Computed values

r2SCAN meta-GGA predicts that an O atom (bonded to 3 In; 3.91 Å from the defect) at interstitial H (charge -1; as H on metal; nearest metals In at 1.8 Å, In at 2.2 Å, In at 2.8 Å, In at 3.0 Å and In at 3.3 Å) in amorphous In-Zn oxide (In:Zn = 5:1) (remark: such values missed their lab check; a learned potential made the glass; the structure isn't a minimum in HSE06; usually not the lowest form at this charge) has a quadrupole coupling C_Q of ¹⁷O of 4.87 MHz and a field-gradient asymmetry η of 0.42.
r2SCAN meta-GGA gives an O atom (bonded to 2 Ga and 1 Zn; 2.65 Å from the defect) at an O vacancy (charge +2; the missing O was bonded to 1 In, 2 Ga and 1 Zn; nearest metals Zn at 2.2 Å, Ga at 2.3 Å, Ga at 2.3 Å, In at 2.5 Å and Ga at 3.3 Å) in amorphous 2:3:1 indium-gallium-zinc oxide (remark: such values missed their lab check; a learned potential made the glass; includes a lasting rearrangement of the glass) a quadrupole coupling C_Q of ¹⁷O of 5.17 MHz and a field-gradient asymmetry η of 0.86.
r2SCAN meta-GGA predicts that an O atom (bonded to 1 In, 1 Ga and 1 Zn; to 1 In, 1 Ga and 2 Zn without the defect; 3.14 Å from the defect) at interstitial H (charge +1; as a hydroxyl; nearest metals Zn at 2.4 Å, Zn at 2.5 Å, Zn at 2.7 Å, Zn at 2.8 Å and Ga at 3.1 Å) in amorphous 3:1:2 indium-gallium-zinc oxide (remark: such values missed their lab check; a learned potential made the glass) has a quadrupole coupling C_Q of ¹⁷O of 5.09 MHz and a field-gradient asymmetry η of 0.42.
HSE06 on r²SCAN geometries predicts that an O atom (bonded to 3 Ga at 1.88 to 2.00 Å) in non-crystalline Ga-Zn oxide of metal composition Ga:Zn = 5:1 (defect-free, quenched sample 8) (remark: such values missed their lab check; a learned potential made the glass) has a quadrupole coupling C_Q of ¹⁷O of 5.02 MHz.
r2SCAN meta-GGA gives an O atom (bonded to 1 In and 3 Zn; 2.90 Å from the defect) at interstitial H (charge -1; as H on metal; nearest metals Zn at 1.8 Å, In at 2.0 Å, In at 2.1 Å, Zn at 2.9 Å and Zn at 2.9 Å) in non-crystalline In-Zn oxide of metal composition In:Zn = 1:2 (remark: such values missed their lab check; a learned potential made the glass; usually not the lowest form at this charge; includes a lasting rearrangement of the glass; the sign means little, as η is near 1) a quadrupole coupling C_Q of ¹⁷O of 1.99 MHz and a field-gradient asymmetry η of 0.94.
HSE06 on r²SCAN geometries predicts that an O atom (bonded to 1 In, 1 Ga and 1 Zn at 1.86 to 2.09 Å) in amorphous 1:1:4 indium-gallium-zinc oxide (defect-free, quenched sample 5) (remark: such values missed their lab check; a learned potential made the glass) has a quadrupole coupling C_Q of ¹⁷O of 3.75 MHz.
r2SCAN meta-GGA predicts that an O atom (bonded to 2 In and 1 Ga at 1.83 to 2.16 Å) in non-crystalline In-Ga oxide of metal composition In:Ga = 2:1 (defect-free, quenched sample 6) (remark: such values missed their lab check; a learned potential made the glass) has a quadrupole coupling C_Q of ¹⁷O of 5.73 MHz and a field-gradient asymmetry η of 0.42.
r2SCAN meta-GGA gives an O atom (bonded to 3 In at 2.07 to 2.16 Å) in amorphous In-Ga-Zn oxide (In:Ga:Zn = 3:1:1) (defect-free, quenched sample 8) (remark: such values missed their lab check; a learned potential made the glass) a quadrupole coupling C_Q of ¹⁷O of 3.72 MHz and a field-gradient asymmetry η of 0.45.
LAK on r²SCAN geometries gives an O atom (bonded to 1 In and 3 Ga; to 1 In and 2 Ga without the defect; 2.28 Å from the defect) at an O vacancy (charge 0; the missing O was bonded to 3 Ga; nearest metals Ga at 1.4 Å, Ga at 1.8 Å, Ga at 2.2 Å, Ga at 3.4 Å and Ga at 3.4 Å) in non-crystalline In-Ga oxide of metal composition In:Ga = 1:5 (remark: such values missed their lab check; a learned potential made the glass) a quadrupole coupling C_Q of ¹⁷O of -3.34 MHz.
r2SCAN meta-GGA predicts that an O atom (bonded to 1 In, 1 Ga and 3 Zn; 2.65 Å from the defect) at an O vacancy holding one H (charge -1; as H on metal; the missing O was bonded to 1 Ga and 3 Zn; nearest metals Zn at 1.6 Å, Zn at 1.8 Å, Ga at 1.9 Å, Zn at 2.0 Å and In at 3.4 Å) in InGaZnO₄ with an amorphous structure (remark: such values missed their lab check; a learned potential made the glass; metals trap two of the electrons, and in HSE06 such forms are almost never as stable as charge +1) has a quadrupole coupling C_Q of ¹⁷O of -2.27 MHz and a field-gradient asymmetry η of 0.80.
HSE06 on r²SCAN geometries predicts that an O atom (bonded to 2 In and 1 Zn; 2.81 Å from the defect) at an O vacancy holding two H (charge 0; as two H on metals; the missing O was bonded to 1 Ga and 2 Zn; nearest metals Ga at 1.9 Å, Zn at 1.9 Å, Zn at 2.1 Å, Zn at 3.1 Å and Ga at 3.3 Å) in amorphous 1:1:2 indium-gallium-zinc oxide (remark: such values missed their lab check; a learned potential made the glass) has a quadrupole coupling C_Q of ¹⁷O of 5.57 MHz.
LAK on r²SCAN geometries gives an O atom (bonded to 1 Ga and 2 Zn; 2.60 Å from the defect) at interstitial H (charge -1; as a hydroxyl; nearest metals Ga at 2.4 Å, Ga at 2.7 Å, Ga at 2.7 Å, Zn at 2.7 Å and Zn at 2.7 Å) in amorphous 1:3:2 indium-gallium-zinc oxide (remark: such values missed their lab check; a learned potential made the glass; metals trap two of the electrons, and in HSE06 such forms are almost never as stable as charge +1; includes a lasting rearrangement of the glass) a quadrupole coupling C_Q of ¹⁷O of 4.49 MHz.
r2SCAN meta-GGA predicts that an O atom (bonded to 1 In, 1 Ga and 2 Zn; 3.41 Å from the defect) at an O vacancy (charge 0; the missing O was bonded to 2 In and 1 Zn; nearest metals Zn at 1.3 Å, In at 2.1 Å, In at 2.2 Å, Ga at 2.9 Å and Ga at 3.0 Å) in amorphous 2:1:3 indium-gallium-zinc oxide (remark: such values missed their lab check; a learned potential made the glass) has a quadrupole coupling C_Q of ¹⁷O of -3.01 MHz and a field-gradient asymmetry η of 0.84.
r2SCAN meta-GGA predicts that an O atom (bonded to 3 Ga; 3.96 Å from the defect) at an O vacancy with one H 4.1 Å away (charge -1; as H on metal; the missing O was bonded to 2 Ga and 1 Zn; the metals nearest to the vacant site are Zn at 1.3 Å, Ga at 1.4 Å, Ga at 2.5 Å, Ga at 3.3 Å and Ga at 3.7 Å) in amorphous Ga-Zn oxide (Ga:Zn = 2:1) (remark: such values missed their lab check; a learned potential made the glass; metals trap two of the electrons; includes a lasting rearrangement of the glass) has a quadrupole coupling C_Q of ¹⁷O of 5.90 MHz and a field-gradient asymmetry η of 0.36.
r2SCAN meta-GGA predicts that an O atom (bonded to 1 In and 3 Zn; 2.91 Å from the defect) at an O vacancy (charge +2; the missing O was bonded to 4 In; nearest metals In at 1.7 Å, In at 2.5 Å, In at 2.7 Å, In at 2.7 Å and Zn at 3.5 Å) in amorphous In-Zn oxide (In:Zn = 1:1) (remark: such values missed their lab check; a learned potential made the glass; the structure isn't a minimum in HSE06) has a quadrupole coupling C_Q of ¹⁷O of -4.03 MHz and a field-gradient asymmetry η of 0.18.
LAK on r²SCAN geometries predicts that an O atom (bonded to 3 Ga; 2.96 Å from the defect) at interstitial H (charge -1; as a hydroxyl; nearest metals Ga at 2.4 Å, In at 2.8 Å, Ga at 2.9 Å, Ga at 3.1 Å and Ga at 3.4 Å) in amorphous In-Ga oxide (In:Ga = 1:2) (remark: such values missed their lab check; a learned potential made the glass; metals trap two of the electrons, and in HSE06 such forms are almost never as stable as charge +1) has a quadrupole coupling C_Q of ¹⁷O of 5.53 MHz.